A potassium-for-boron substitution in c-boron phosphide was studied in r²SCAN, where its nearest-neighbour K–P distance, charge state 0 equals 2.36 Å and its distance of the K atom from the lattice site, charge 0 equals 0.89 Å.